Within r2SCAN meta-GGA, K₂Ag₂GeS₄ in Fddd is found to have a static εr of 11.1. Electron carriers in Ca₄MgSe₅ in R3̄m was studied in r²SCAN+SOC, where its maximum PF/τ at 300 K equals 10 ×10¹⁰ W/(m K² s), its maximum PF/τ at 600 K equals 23 ×10¹⁰ W/(m K² s) and its maximum PF/τ at 900 K equals 36 ×10¹⁰ W/(m K² s). Within r2SCAN meta-GGA, AgAlSi₂O₆ in C2/c is found to have a vibrational frequency with the highest IR intensity of 955 cm^-1, a band strength A of the most intense IR absorption of 1400 km/mol, a total intensity of the IR-active modes of 7329 km/mol and a highest polar longitudinal optical phonon frequency of 1198 cm^-1. Within r2SCAN meta-GGA, Ce3AlC in Pm-3m (remark: without LO-TO splitting) is found to have a top zone-centre optical mode of 289 cm^-1. Within r2SCAN meta-GGA, SrAgSF in P4/nmm (remark: without LO-TO splitting) is found to have a top zone-centre optical mode of 317 cm^-1. Within r2SCAN meta-GGA, InAlTeO₆ in P3̄1c (600 K) is found to have a third-order force as a percentage of the second-order force for classical thermal displacements of 17, a percent 4-phonon contribution to τ⁻¹ of heat-carrying phonons of 5 and a tunnelling contribution as a percentage of thermal conductivity of 6. ordered Mg₀.₅Cd₀.₂₅Zn₀.₂₅Se in I4̄2m was studied in r²SCAN+rVV10 and r²SCAN, where its largest longitudinal component of the piezoelectric stress tensor in any direction equals 0.23 C/m², its highest longitudinal piezoelectric charge constant d equals 4.3 pC/N, its largest shear piezoelectric strain coefficient equals 7.7 pC/N, its absolute value of the hydrostatic piezoelectric modulus dh equals 0.0 pC/N, its maximum longitudinal g coefficient equals 58.8 mV m/N and its largest squared electromechanical coupling coefficient for thickness vibration equals 0.8 %. Within r²SCAN+SOC, hole-type charge carriers in AgCuIn₂S₄ in I4̄2m (remark: The undoped crystal's own electrons and holes change the coefficient by 10 μV/K or more up to 10¹⁹ per cm³ at 600 K and up to 10²⁰ at 900 K, and the second set's often at heavier doping and lower temperature too. Those values, of which some even have their sign reversed, hang on the gap, and on giving electrons and holes the same relaxation time. r2SCAN usually makes a gap too narrow. HSE06 gives these bands a gap of 1.09 eV) is found to have a maximum PF/τ at 300 K of 13 ×10¹⁰ W/(m K² s), a maximum PF/τ at 600 K of 37 ×10¹⁰ W/(m K² s) and a maximum PF/τ at 900 K of 55 ×10¹⁰ W/(m K² s). Within r2SCAN meta-GGA, ThB₂C in R3̄m is found to have a volume of 12.4 Å3/atom. hexagonal RbZnF₃ was studied in r2SCAN meta-GGA, where its formation energy per atom equals -2.81 eV/atom. Within r²SCAN+SOC, hole-type charge carriers in SrSnS₂ in Cm (remark: The undoped crystal's own electrons and holes change the coefficient by 10 μV/K or more up to 10¹⁸ per cm³ at 900 K, and the second set's often at heavier doping and lower temperature too. Those values hang on the gap, and on giving electrons and holes the same relaxation time. r2SCAN usually makes a gap too narrow. HSE06 gives these bands a gap of 0.82 eV) is found to have a 300 K Seebeck coefficient when doped to 1e+18 carriers per cubic centimeter of 356 uV/K, a 300 K Seebeck coefficient when doped to 1e+19 carriers per cubic centimeter of 165 uV/K and a 300 K Seebeck coefficient when doped to 1e+20 carriers per cubic centimeter of 53 uV/K. Electron carriers in K₃Nb(O₂)₄ in I4̄2m was studied in HSE06+SOC, where its maximum PF/τ at 300 K equals 5.5 ×10¹⁰ W/(m K² s), its maximum PF/τ at 600 K equals 8.5 ×10¹⁰ W/(m K² s) and its maximum PF/τ at 900 K equals 8.0 ×10¹⁰ W/(m K² s). Within r²SCAN+SOC, electron carriers in Sr₂Ti₇O₁₆ in R3̄ (remark: The electrons are so heavy that they may hop rather than move in bands, which the calculation assumes) is found to have a 300 K Seebeck coefficient when doped to 1e+18 carriers per cubic centimeter of -819 uV/K, a 300 K Seebeck coefficient when doped to 1e+19 carriers per cubic centimeter of -621 uV/K, a 300 K Seebeck coefficient when doped to 1e+20 carriers per cubic centimeter of -423 uV/K and a 300 K Seebeck coefficient when doped to 1e+21 carriers per cubic centimeter of -225 uV/K. Within HSE06+SOC, electron carriers in ecandrewsite (ZnTiO₃) is found to have a 300 K Seebeck coefficient when doped to 1e+18 carriers per cubic centimeter of -799 uV/K, a 300 K Seebeck coefficient when doped to 1e+19 carriers per cubic centimeter of -600 uV/K, a 300 K Seebeck coefficient when doped to 1e+20 carriers per cubic centimeter of -402 uV/K and a 300 K Seebeck coefficient when doped to 1e+21 carriers per cubic centimeter of -205 uV/K. Within HSE06+SOC, Ba2SrIn2As4 in C2/m is found to have an intrinsic σ/τ at 600 K of 0.0060 ×10¹⁸ per Ω m s and an intrinsic σ/τ at 900 K of 0.12 ×10¹⁸ per Ω m s. Within r2SCAN meta-GGA, Sc4OsCl4 in C2/c (at 300 K) is found to have a third-order force as a percentage of the second-order force for classical thermal displacements of 15, a percent 4-phonon contribution to τ⁻¹ of heat-carrying phonons of 5 and a tunnelling contribution as a percentage of thermal conductivity of 10. Within r²SCAN+SOC, hole-type charge carriers in PrAlH₆ in R3̄m is found to have a 600 K Seebeck coefficient when doped to 1e+18 carriers per cubic centimeter of 690 uV/K, a 600 K Seebeck coefficient when doped to 1e+19 carriers per cubic centimeter of 492 uV/K, a 600 K Seebeck coefficient when doped to 1e+20 carriers per cubic centimeter of 298 uV/K and a 600 K Seebeck coefficient when doped to 1e+21 carriers per cubic centimeter of 139 uV/K. α-PrB₃O₆ (300 K) was studied in r2SCAN meta-GGA, where its κL equals 6.1 W/(m K), its isotopically pure lattice thermal conductivity equals 6.2 W/(m K), its lattice thermal conductivity including grain-boundary scattering (100 nm grains) equals 4.8 W/(m K), its lattice heat diffusivity equals 2.7 mm²/s, its isochoric heat capacity per unit volume equals 2.29 MJ/(m³ K) and its mode-heat-capacity-weighted average anharmonic linewidth as a percentage of frequency equals 1.5. Within r²SCAN+SOC, electron carriers in x-Ca₂SiO₄ is found to have a 600 K Seebeck coefficient when doped to 1e+18 carriers per cubic centimeter of -499 uV/K, a 600 K Seebeck coefficient when doped to 1e+19 carriers per cubic centimeter of -303 uV/K and a 600 K Seebeck coefficient when doped to 1e+20 carriers per cubic centimeter of -129 uV/K. Hole-type charge carriers in BaMgO₂ in P3₁21 was studied in HSE06+SOC (remark: The holes are so heavy that they may hop rather than move in bands, which the calculation assumes), where its maximum PF/τ at 300 K equals 9.7 ×10¹⁰ W/(m K² s), its maximum PF/τ at 600 K equals 11 ×10¹⁰ W/(m K² s) and its maximum PF/τ at 900 K equals 12 ×10¹⁰ W/(m K² s). WSe₂ in P6₃mc was studied in r²SCAN+rVV10, where its mean phonon frequency ⟨ω⟩ for W atoms equals 168 cm^-1 and its mean phonon frequency ⟨ω⟩ for Se atoms equals 201 cm^-1. Within r2SCAN meta-GGA, Cu₂InBS₄ in I4̄ (remark: signs depend on the cell's orientation) is found to have a piezoelectric matrix element e14 (stress-charge form) of -0.28 C/m², a piezoelectric matrix element e15 (stress-charge form) of -0.06 C/m², a piezoelectric matrix element e31 (stress-charge form) of -0.09 C/m² and a piezoelectric matrix element e36 (stress-charge form) of -0.15 C/m². Cu2ZnSiTe2S2 in C2 was studied in r²SCAN+SOC (remark: The undoped crystal's own electrons and holes change the coefficient by 10 μV/K or more up to 10¹⁸ per cm³ at 900 K, and the second set's often at heavier doping and lower temperature too. Those values hang on the gap, and on giving electrons and holes the same relaxation time. r2SCAN usually makes a gap too narrow. HSE06 gives these bands a gap of 1.66 eV), where its 600 K intrinsic carrier concentration equals 1.5e+15 per cm³ and its 900 K intrinsic carrier concentration equals 1.2e+17 per cm³. Hole-type charge carriers in AsTeSe₂ in P1 was studied in HSE06+SOC, where its 600 K Seebeck coefficient when doped to 1e+18 carriers per cubic centimeter equals 602 uV/K, its 600 K Seebeck coefficient when doped to 1e+19 carriers per cubic centimeter equals 404 uV/K, its 600 K Seebeck coefficient when doped to 1e+20 carriers per cubic centimeter equals 215 uV/K and its 600 K Seebeck coefficient when doped to 1e+21 carriers per cubic centimeter equals 66 uV/K.